Crystal	Space group	Case	Theory	Remark	Result
Cr₂HfZrTa₂C₆	Pmn2₁	2/2 SL	PBEsol	not the ground state	density 10.38 g/cm³; mean distance to the nearest neighbour 2.166 Å; lattice constant a 3.138 Å; lattice constant b 8.922 Å; lattice constant c 9.228 Å; mean distance from Zr to its 6 nearest neighbours 2.256 Å
TaNbNi₃	P2₁/m	2/2 SL	r2SCAN	-	density 11.06 g/cm³; mean distance to the nearest neighbour 2.578 Å; lattice constant a 6.308 Å; lattice constant b 3.150 Å; lattice constant c 13.59 Å; β of the conventional cell 90.01 °